r²SCAN run on pentatungsten trisilicide (W₅Si₃) (space group I4/mcm), W5Si3-type structure, in tension along [100], other stresses relaxed finished: ΔV/V_0 at 1% tensile strain = 0.4 %, ΔV/V_0 at 2.5% tensile strain = 1.1 %, ΔV/V_0 at 5% tensile strain = 2.1 %, ΔV/V_0 at 7.5% tensile strain = 3.1 %, ΔV/V_0 at 10% tensile strain = 4.1 %, ΔV/V_0 at 12.5% tensile strain = 5.2 %